{"formula": "AlNbO₄", "sg": "Imm2", "xc": "DFT (PBE)", "calculated band gap [eV]": 3.7}
{"formula": "ordered In₀.₁Ga₀.₁Al₀.₈Sb", "sg": "Cm", "xc": "HSE06@PBE", "calculated band gap [eV]": 1.4}